We ran HSE06 on a (001) slab of intermetallic Ir2Co (#139) (thickness t = 10.9 Å) and found that its work function is 5.21 eV.

We ran LDA on a (110) slab of cubic CaAuBi (thickness t = 9.7 Å) and found that its work function is 3.31 eV.

We ran LDA on a film with its surfaces parallel to the (110) planes of intermetallic Ta2WCu (around 9 angstroms thick, outermost copper swapped out for silver) and found that its work function is 4.90 eV.

When the (110) surface of BaLa8Ir4 (C2/m) (8.2 Å film) is calculated with HSE06, the work function is 2.59 eV.

We ran HSE06 on a Sn-on-In substitution (Sn_{In}) in a sheet of In2Po5 (on 1 of 10 sublattice sites) and found that its work function is 4.30 eV.

We ran PBEsol on the (001) surface of CaSn2Bi2 (Cmcm) (4.6 Å film) and found that its work function is 4.11 eV.

When a 2D form of Mo2SeTe3 is calculated with HSE06 (remark: doubtful), the work function is 4.35 eV.

When the (001) surface of PdNi2Sn4 (C2/m) (5.1 Å film) is calculated with PBEsol, the work function is 4.41 eV.

We ran PBEsol on a (110) slab of intermetallic MoRh2Zn (#123) (thickness t = 7.9 Å) and found that its work function is 4.78 eV.

When the (11-20) surface of Ti3Co2Cu (P-3m1) (8.4 Å film) is calculated with r2SCAN (remark: doubtful), the work function is 4.07 eV.

We ran PBEsol on a (10-10) film of Ba5Ca (about 13 Å thick ({11-20} on the underlying hexagonal axes), with Mg for the outermost Ba) and found that its work function is 3.11 eV.

We ran r²SCAN+SOC on a (110) slab of Heusler MgPd2Sb (thickness t = 11.4 Å) and found that its work function is 4.29 eV.

We ran HSE06 on a (110) slab of intermetallic Ti4Ta4W3 (#12) (thickness t = 8.9 Å) and found that its work function is 4.35 eV.

We ran r2SCAN on the (100) surface of Ti4Nb2CN5 (C2/m) (4.5 Å film) and found that its work function is 3.05 eV.

We ran r2SCAN on a (100) slab of intermetallic ScAuAg (#129) (thickness t = 7.0 Å) and found that its work function is 3.69 eV.

We ran BLYP on a (110) slab of intermetallic WRhPt (#44) (thickness t = 8.9 Å) and found that its work function is 4.52 eV.

We ran r²SCAN+SOC on a (110) slab of intermetallic MgRhCuSn (#216) (thickness t = 8.9 Å) and found that its work function is 4.08 eV.

When a (001) slab of intermetallic Au6Ag2In (#12) (thickness t = 8.2 Å) is calculated with r²SCAN+SOC, the work function is 5.02 eV.

We ran PBEsol on the (010) surface of Zr2Ru3PdSi3 (Amm2) (21.7 Å film) and found that its work function is 3.82 eV.

When a (110) slab of intermetallic Ti4TaAl5 (#10) (thickness t = 7.7 Å) is calculated with optB88-vdW, the work function is 4.06 eV.

We ran SG4 on a (010) slab of intermetallic W4Mo4Cr (#69) (thickness t = 14.0 Å) and found that its work function is 4.23 eV.

When a (110) slab of L21 ScCu2Al (thickness t = 4.3 Å) is calculated with rVV10, the work function is 3.87 eV.

We ran PBEsol on a (110) slab of intermetallic Ti2CoCu (#99) (thickness t = 4.3 Å) and found that its work function is 4.28 eV.

We ran HISS on a (110) slab of intermetallic Mg4HfAg5 (#123) (thickness t = 9.0 Å) and found that its work function is 4.00 eV.